Computed values

When an O atom (bonded to 1 In, 1 Ga and 2 Zn; to 1 In and 3 Zn without the defect; 3.86 Å from the defect) at an O vacancy (charge +2; the missing O was bonded to 2 In, 1 Ga and 1 Zn; nearest metals Ga at 2.1 Å, In at 2.4 Å, Zn at 2.6 Å, In at 2.8 Å and Zn at 3.2 Å) in glassy InGaZnO4 is calculated with DFT (r2SCAN) (remark: such values missed their lab check; a learned potential made the glass; includes a lasting rearrangement of the glass), the oxygen-17 quadrupolar coupling C_Q is 1.61 MHz and the η (EFG) is 0.44.